Simulation summary

chalcostibite CuSbS₂, -1.5% equibiaxial strain in (001) / r²SCAN / first-shell Cu bond distance (max.): 2.295 Å / lattice strain perpendicular to the (001) planes: 1.327 %